Calculated properties

Crystal & Symmetry & Method & Result \\
\hline
Nb2PdTe5 & C2/m & r2SCAN+rVV10 & first-neighbor distance r(Pd–Te) 2.60 angstrom; first-neighbor distance r(Nb–Te) 2.78 angstrom \\
LaCrO4 & P2_1/c & r2SCAN+U & electron effective mass m_n* (density of states) 6.2 mₑ; electron effective density of states (Nc) at 300 K 3.9e+20 cm⁻³; CB1–CB2 separation within the CBM spin channel 0.00 eV; energy separation to the opposite-spin conduction band minimum 0.90 eV; hole effective mass m_p* 9.8 mₑ; hole density-of-states effective mass 10 mₑ \\
La4Sb2AsP & P2/m & r2SCAN+rVV10 & P 3p partial density of states at the Fermi level per eV per P atom 0.033 \\
Mg4Pd5Sn4 & R3m & r2SCAN meta-GGA & reflectance at 450 nm 17 %; reflectance at 550 nm 75 %; reflectance at 633 nm 83 %; reflectance at 650 nm 84 % \\